transition-state theory on r2SCAN+rVV10 gives the reaction MoOCl4 → MoOCl4* (with its Mo=O added across a bond of the surface's Si, which opens) on dried amorphous SiO2, with strained, exposed Si and 1.4 free OH per nm² (1.45 nm² cell, gas at 10 Pa) (remark: this method missed its lab check on sticking probabilities; one patch of a glass that a learned potential made; the product can fall back, so it assumes a further step that takes 1 s; the slab has a lower form; with estimated vibrations) a log10 of net reaction events per site per second at 150 °C, disregarding competing reactions of 2.3, a log10 of net reaction events per site per second at 250 °C, disregarding competing reactions of 0.4, a log10 of net reaction events per site per second at 350 °C, disregarding competing reactions of -1.8 and a log10 of net reaction events per site per second at 450 °C, disregarding competing reactions of -3.4.